1. In2GaAl3Sb6 (space group P31m, #157): DSH computed VBM–CBM gap 1.20 eV
2. Hf3ZrN4 (space group Pmm2): r2SCAN computed VBM–CBM gap 0.00 eV